O(Hf)3 dangling-bond defect near the a-HfO2/ML-WS2 interface, 1.5 Å into the amorphous HfO2 from interface 2, Fermi level at the VBM of monolayer WS2, against H2 molecules by HISS (remark: one site in one model; the defect moves or rebonds away from this site; not checked against measurements) -> formation energy starting from the H-saturated site, charge state q = +1 2.38 eV
zinc-blende Si0.5Ge0.5, B_Ge-H_i complex, an ordered alloy, charge -1, spin 1/2, about C3v symmetry, nucleus: B with 1 H at 1.32 Å and 3 Si at 2.05 Å, part of the defect, 3.06 Å from the atom with the most spin by r²SCAN on HSE06 geometries (remark: this charge is never the stable one; probably depends on the cell's size) -> ¹¹B quadrupolar coupling constant CQ 1.02 MHz, N↑ − N↓ in the atom's Voronoi cell 0.106 electrons
aqueous oxidation of the Si-H bond of Si(OSiH3)(SiH3)(OH)-H (a cluster model of silicon with oxygen) by peracetic acid, microsolvated by 3 additional H2O, c(etchant) = 1 mol/L, oxidation in multiple steps by B3LYP-D4/C-PCM (remark: this method missed its lab check) -> G(top) − G(bottom) at 25 °C for the two points that set the ωB97M-V barrier 82.1 kJ/mol
a-Al2O3 with an areal fluorine density of 7.2×10¹⁴ cm⁻², reaction Al* + 3 F* + 3 HNMe2(g) → Al vacancy + Al(NMe2)3(g) + 3 HF(g) at a top Al atom (originally bonded to 2 O and 2 F), surface area of 1.11 nm² per cell by ωB97M-V//r²SCAN+rVV10 (remark: r2SCAN+rVV10 missed its lab check on which materials etch; one patch of a glass that a learned potential made; the surface is metastable, as it has a lower form) -> ΔE_rxn per atom removed (overall reaction) 6.24 eV
cubic MgO (Fm-3m), shear plane (111), shear direction [11-2], remaining stresses zero by r2SCAN (remark: this method missed its lab check; in r2SCAN an instability sets in before the peak) -> ideal shear strength τ_max (first peak of true stress vs. strain) 30.1 GPa, ideal-strength-to-shear-modulus ratio 0.243
the reaction Ni(EtCp)2(g) + 2 SiH3N(CH3)2(g) → NiSi2(s) + 2 cyclo[C(CCH2)CHCHCHCH](g) + 2 CH3NCH2(g) + 7 H2(g) by rev-vdW-DF2 (remark: this method missed its lab check, putting depositions too far uphill) -> ΔEel for the reaction 6.78 eV, reaction free energy at 200 °C with each gas at 1 bar 0.61 eV, reaction free energy at 300 °C with each gas at 1 bar -0.41 eV, reaction free energy at 400 °C with each gas at 1 bar -1.45 eV
TiF4 adsorbed on the Al-terminated Al3Ti(110) surface by detailed balance with unit sticking on optB88-vdW//rev-vdW-DF2 (remark: the same calculation in rev-vdW-DF2 missed its lab check on binding energies) -> lg(k_des/s⁻¹) at T = 200 °C -8.1, lg(k_des/s⁻¹) at T = 300 °C -3.7, lg(k_des/s⁻¹) at T = 400 °C -0.6
a 4-atom Ir cluster on bare monoclinic HfO2(-111), unreacted with the surface by PBEsol (remark: the same calculation in r2SCAN+rVV10 missed its lab check) -> energy of the heaped or upright form less the flat-lying form -0.50 eV
clean Ru(0001) surface, C atom (in CO; bonded to O, and to Ru of the surface) of the adsorbed product of the step Ni(CO)4 → Ni(CO)3* + CO*, θ = 0.99 nm⁻² by PBEsol ΔSCF on r²SCAN+rVV10 geometries (remark: its lab check passed, but had no case like this; the product may have lower forms) -> binding energy Eb of the carbon 1s level with respect to the Fermi energy after calibration to one experimental line 285.62 eV
atomic N adlayer on Si-terminated NbSi2(10-12), in-plane cell area 1.53 nm² by rev-vdW-DF2 (remark: the surface itself rearranges) -> WF at 11.7 per nm² 4.92 eV, average Bader charge per adsorbate at a coverage of 11.7 nm⁻² -1.98 e
rutile TiO2 with 1 Al for Ti and 1 Cl for O in 16 formula units, lowest arrangement found, stress-free, space group Cm, the ideal rutile cell's axes a ≤ b by r²SCAN+rVV10 (remark: not checked against measurements; the rutile cell can't hold a distortion that may lower it; the cell is polar, so this may be a frozen ferroelectric's response; undoped rutile TiO2 comes out much too soft; includes local shifts around the defects) -> polarization estimated from nominal ionic charges 2.6 μC cm⁻²
gas-phase reaction In(dmap) + H2O → In(OH) + Hdmap, dmap: 1-dimethylamino-2-propoxo by transition-state theory on ωB97M(2)//PBE0-D3(BJ) (remark: not checked against measurements; the saddle lies below the separated products; the reactants first form a complex; the barrier from the reactants' complex may be much higher) -> log10(k′/s⁻¹), with k′ the pseudo-first-order rate constant at 100 Pa co-reactant and 200 °C 3.9, log10(k′/s⁻¹), with k′ the pseudo-first-order rate constant at 100 Pa co-reactant and 300 °C 4.5, log10(k′/s⁻¹), with k′ the pseudo-first-order rate constant at 100 Pa co-reactant and 400 °C 4.6
GaN, Al_Ga-N_i complex, charge +1, spin 1, about Cs symmetry, nucleus: Ga with 4 N at 1.92 to 1.95 Å, 5.44 Å from the atom with the most spin, mean of 2 alike by HSE06 -> e²qQ/h for ⁶⁹Ga -6.75 MHz, EFG asymmetry (Vxx − Vyy)/Vzz 0.34, N↑ − N↓ in the atom's Voronoi cell 0.003 electrons, PAW-sphere s spin population of the atom 0.001 electrons, Np↑ − Np↓ in the atom's PAW sphere 0.002 electrons, d contribution to the site's PAW-sphere spin magnetisation 0.001 electrons
InP (F-43m), As on P's site at the In core of the 90° Shockley partial, Burgers vector 1/6⟨112⟩, line along ⟨110⟩, glide plane (111), core structure: glide set, with the double-period reconstruction, one defect per 16.7 Å of line by r2SCAN (remark: this method missed its lab check in Si) -> segregation energy to the dislocation for charge state 0, sign chosen so that positive means attraction 0.17 eV
cubic TiN (Fm-3m), free-standing (100) nanofilm (thickness 1.91 nm), 9 monolayers by PBEsol on rescaled r²SCAN geometries (remark: this method missed its lab check on elements' work functions) -> workfunction ϕ 2.99 eV
MoP (P-6m2), free-standing 1.12 nm thick (10-10) film, 8 atomic layers, unlike faces with the top one P-terminated, with 9.7 Cl atoms/nm² adsorbed in an ordered layer on the top face, 300 K, current along [0001] by r2SCAN (remark: not checked against measurements; the adsorbed atoms are so close that they probably repel and overlap) -> ballistic conductance per unit width 6.85 G₀/nm, ballistic conductance normalised to cross-sectional area 0.473 ×10¹⁵ S/m², Sharvin conductance per unit area relative to the bulk value 0.645, (σ/τ)/(σ/τ)_bulk at equal constant τ 0.364, G_bal/G_bal,clean along the same crystal direction 0.850
isolated Mo⁰–Rh⁰ atom pair, most stable electronic state found by scalar-relativistic r²SCAN -> relative energy E_rel of the second-lowest vs. the lowest electronic configuration found at 0.4 Å 0.26 eV, relative energy E_rel of the second-lowest vs. the lowest electronic configuration found at 0.45 Å 0.30 eV, relative energy E_rel of the second-lowest vs. the lowest electronic configuration found at 0.5 Å 0.29 eV, relative energy E_rel of the second-lowest vs. the lowest electronic configuration found at 0.6 Å 0.19 eV, relative energy E_rel of the second-lowest vs. the lowest electronic configuration found at 0.7 Å 0.08 eV, relative energy E_rel of the second-lowest vs. the lowest electronic configuration found at 0.8 Å 0.61 eV
isolated Rb⁰–Pd⁰ atom pair, pair energy minus the sum of the isolated-atom energies, lowest state found by scalar-relativistic MP2 (remark: not checked against measurements) -> interaction energy at a separation of 1 Å 191.4 eV, interaction energy at a separation of 1.1 Å 118.7 eV, interaction energy at a separation of 1.2 Å 74.52 eV, interaction energy at a separation of 1.3 Å 47.01 eV, interaction energy at a separation of 1.4 Å 29.46 eV, interaction energy at a separation of 1.5 Å 18.13 eV
O vacancy with added H near the interface of orthorhombic Hf0.5Zr0.5O2(100) on amorphous SiO2, orthorhombic Hf0.5Zr0.5O2 side, distance to interface 1 = 0.7 Å by r2SCAN (remark: one site in one model; not checked against measurements) -> E_bind of H (isolated-atom reference, positive = stable against loss of the atom), same charge +1 with and without the atom 3.67 eV, binding energy (positive if bound) relative to a free H atom (Fermi level at the CBM of orthorhombic Hf0.5Zr0.5O2) 3.33 eV
cubic Ta (Im-3m), stretched along [111] with all other stress components relaxed to a constant 4 GPa hydrostatic pressure, stress and strain in excess of their hydrostatic values by r2SCAN (remark: the structure may change to another form before the highest stress; past the first instability in r2SCAN) -> lateral strain ε_lat parallel to [1-10] at 37.5% axial extension -8.9 %, lateral strain ε_lat parallel to [1-10] at 40% axial extension -9.4 %, lateral strain ε_lat parallel to [1-10] at 42.5% axial extension -10.1 %
anatase-type TiO2 containing 1 oxygen vacancy and 2 Ti-site Ga for every 12 formula units, most stable of the configurations tested, unstressed C2/m structure, axes as in ideal anatase with a ≤ b, single-domain constant-strain values at 0 K by r²SCAN+rVV10 with PBEsol's Born charges and ε∞ (remark: this method missed its lab check) -> b-axis relative permittivity between −1 and +1 MV/cm 38.9, induced polarization ΔP along b at E = 1 MV/cm 3.35 μC cm⁻², b-axis energy storage density (ESD) at 1 MV/cm 1.67 J/cm³
tetragonal Al3Nb (I4/mmm), Nb randomly substituted for Al, D0₂₂ structure, 12.0 defects per 100 lattice sites, i.e. 16% of the Al sublattice, static lattice, directionally averaged by PBEsol + Kubo-Greenwood (remark: not checked against measurements; may be somewhat high, as the method gives the perfect crystal a resistivity too; the host has few or slow carriers, so it may be off severalfold) -> residual electrical resistivity 238 μΩ-cm, ratio of residual resistivity ρ0 to defect content 20 μΩ cm per % of sites
clean Co(0001) vs. amorphous SiO2 with 4.1 OH/nm², initial uptake of HfCl4 after the inhibitor bis(dimethylamino)dimethylsilane (100 Pa; a full layer wherever it stays), precursor partial pressure 10 Pa by transition-state theory on r²SCAN+rVV10 (no better than guessing on published processes) (remark: this method missed its lab check on sticking probabilities; first steps on ideal surfaces, not a film's selectivity; one patch of a glass that a learned potential made; the slab has a lower form; this approach missed its lab check on selectivity; uptake on Co(0001) may be too high; uptake on SiO2 is rough) -> log10(R_Co(0001)/R_SiO2) for uptake at 150 °C 0.0, log10(R_Co(0001)/R_SiO2) for uptake at 250 °C 0.2, log10(R_Co(0001)/R_SiO2) for uptake at 350 °C 0.7
In_3/W2N(001), tetragonal β-Mo2N prototype, unterminated, lowest-energy flat-lying configuration by PBEsol (remark: the surface is metastable, as it has a lower form) -> minimum In–In distance within the cluster 3.21 angstrom, d_min to surface N 2.38 angstrom, total Bader charge of the cluster 0.09 e, Hirshfeld-partitioned net spin moment on the supported cluster 0.0 Bohr magnetons, binding energy of the cluster to the surface, relative to the free cluster in the same frozen geometry (positive if bound) 7.31 eV
tetragonal (P42/nmc) Hf0.5Zr0.5O2 with Sc on 6.25% of the cation sites, compensating vacancies on 1.56% of the O sites and uncompensated vacancies on 3.12% of the O sites, stress-free, one quasi-random Hf15Zr15Sc2O61 cell by PBEsol (remark: not checked against measurements) -> shortest pseudocubic lattice parameter 5.058 angstrom, bpc (apc ≤ bpc ≤ cpc) 5.060 angstrom, longest pseudocubic lattice parameter 5.141 angstrom
Au adatom on a free-standing 1H-WSe2 monolayer with two neighbouring V_Se2 column vacancies, top and bottom Se missing in each by HSE06+rVV10 on r²SCAN+rVV10 geometries (remark: the same calculation in r2SCAN+rVV10 missed its lab check) -> adsorption energy at the most stable site, relative to the isolated atom (positive = bound) 3.41 eV, transition-state energy for penetration relative to the free atom -2.41 eV, relative energy of the deepest site (zero: adatom on pristine sheet) -2.60 eV, saddle-point energy for permeation through the sheet, relative to an adatom on the pristine sheet -1.60 eV
β-Si3N4(0001) with 6.0 OH/nm² and 6.0 NH/nm², reaction O-[C4H12NSi]* + HfCl4 → O-HfCl3* + [C4H12NSi]Cl at a full inhibitor layer of bis(dimethylamino)dimethylsilane (bound by SiMe2(NMe2)2 + H* → SiC4H12N* + C2H7N; 2.0 per nm²), 10 Pa gas pressure, 1.50 nm² cell by transition-state theory on optB88-vdW//r²SCAN+rVV10 (remark: not checked against measurements; the slab has a lower form; with estimated vibrations) -> log10(k/s⁻¹) from the adsorbed state at 250 °C -10.2
the gas-phase ligand exchange RhCl(PF3)2 + Al(CH3)3 → Rh(CH3)(PF3)2 + Al(CH3)2Cl by ωB97M-V//ωB97X-D3(BJ) (remark: not checked against measurements) -> enthalpy of reaction at 298 K -44.4 kJ/mol, Gibbs free energy change for the reaction at 100 °C and 1 bar -48.3 kJ/mol, Gibbs free energy change for the reaction at 200 °C and 1 bar -49.8 kJ/mol, Gibbs free energy change for the reaction at 300 °C and 1 bar -51.4 kJ/mol, Gibbs free energy change for the reaction at 400 °C and 1 bar -53.1 kJ/mol
amorphous ternary oxide containing indium and zinc in a mole ratio of 2 to 1, In atom (bonded to 5 O; 2.70 Å from the defect) at interstitial H (charge +1; as a hydroxyl; nearest metals Zn at 2.7 Å, In at 2.7 Å, In at 2.9 Å, Zn at 3.0 Å and In at 3.2 Å) by r2SCAN (remark: such values missed their lab check, which had only other elements; a learned potential made the glass; the sign means little, as η is near 1) -> ¹¹⁵In NMR quadrupolar coupling parameter C_Q -214 MHz, electric-field-gradient (EFG) asymmetry η 0.95
sphalerite-structure AlN:(Zn,Ta) with 25 at.% Zn and 12.5 at.% Ta relative to all cations, fully relaxed, single Al30Zn12Ta6N48 SQS by LDA (remark: not checked against measurements) -> lattice constant a 4.443 angstrom
dissociative ionization of gas-phase RhClBr by electron impact to give RhBr⁺ + Cl + 2e⁻ by PBE0-D3(BJ)//ωB97X-D3(BJ) (remark: not checked against measurements) -> thermodynamic threshold energy at 0 K 11.80 eV
isolated V⁰–Cu⁰ atom pair, lowest-lying state found, unrestricted orbitals by scalar-relativistic Hartree-Fock (remark: unlike r2SCAN's) -> excess of α over β electrons at an interatomic distance of 0.5 Å 0.00